Simulation summary

Zr10AlSnSb4 (zirconium aluminum tin antimonide) in I422 | r2SCAN | EFG Vzz (Sb) 12.3 ×10²¹ V/m² | EFG asymmetry (Sb) 0.82 | Sb quadrupolar coupling constant CQ (absolute value) 161 MHz | frequency of the uppermost Sb NQR line 43.9 MHz
La2Bi2OS4F in P-4m2 | r2SCAN | EFG Vzz (La) -10.8 ×10²¹ V/m² | EFG asymmetry (La) 0.62 | La quadrupolar coupling constant CQ (absolute value) 53.9 MHz | frequency of the uppermost La NQR line 11.1 MHz | EFG Vzz (Bi) 23.8 ×10²¹ V/m² | EFG asymmetry (Bi) 0.07